First-principles data

Q: What does HSE06 ΔSCF on r2SCAN geometries give for an In atom (with a share of the trapped electrons; neighbours O at 2.17 and 2.22 Å; nearest metal Zn at 3.21 Å; 3.54 Å from the defect) at interstitial H (charge -1; as a hydroxyl; nearest metals Ga at 2.4 Å, Ga at 2.5 Å, Zn at 2.5 Å, Zn at 3.2 Å and In at 3.4 Å) in reduced-density amorphous InGaZnO₄ (ρ = 4.75 g cm⁻³) (remark: not checked against measurements; a learned potential made the glass; metals trap two of the electrons, and in HSE06 such forms are almost never as stable as charge +1; includes a lasting rearrangement of the glass; without the cell's charged background, about 0.2 eV higher per unit of positive charge)?
A: The core-level In 3d binding-energy shift (relative to its element's mean in the defect-free film) is -0.63 eV.